First-principles data

PBEsol ΔSCF on r²SCAN+rVV10 geometries gives a Ru atom (in a molecule with no bond to the surface; bonded to 10 C) of intact adsorbed (2,4-dimethylpentadienyl)(ethylcyclopentadienyl)ruthenium on Al2O3 (amorphous, 7.2 surface OH per nm²) (areal coverage of 0.90 per square nanometer) (remark: not checked against measurements; one small patch, and a learned potential made the glass; the surface is metastable, as it has a lower form; less sure for a transition metal in a compound) a core-level Ru 3d5/2 binding-energy shift (relative to Ru bonded to 10 C in gaseous Ru(EtCp)(dmpd)) of -0.27 eV. PBEsol ΔSCF on r²SCAN+rVV10 geometries predicts that a Ru atom (bonded to 3 Ta of the surface) of reacted RuO4 (split into Ru (on Ta) and 4 × O (on Ta)) on bare θ-TaN(0001), ending in Ta (coverage 1.12 per nm²) (remark: not checked against measurements; the surface is metastable, as it has a lower form; other products may be lower; less sure for a transition metal in a compound) has a core-level Ru 3d5/2 binding-energy shift (relative to Ru bonded to 4 O in gaseous RuO4, after adding the adsorbate-free surface's work function) of -10.61 eV.